{"compound": "rhombohedral Fe3 Ni1 S6", "space_group": "#148", "method": "GGA-PBEsol", "magnetization M [μB per atom]": 0.28}
{"compound": "orthorhombic Co1 Cu2 Ga1 Se4", "space_group": "#42", "system": "ferromagnetic alignment", "method": "LDA", "magnetization M [μB per atom]": 0.24}
{"compound": "trigonal Re2 S1 Te7 V2", "space_group": "#156", "method": "TASK", "magnetization M [μB per atom]": 0.34}
{"compound": "Mo4GaTe4Se4", "space_group": "F-43m", "system": "-0.75% biaxial strain in the (001) plane", "method": "GGA-PBEsol", "remark": "doubtful: the smearing may have much effect on the result", "magnetization M [μB per atom]": 0.05}